Calculated properties

Zr2TiAu (P4/mmm), (110) surface, 6.6 Å film by r2SCAN+SOC (remark: doubtful: it includes the strain energy of another functional's geometry) -> surface energy 1.67 J/m2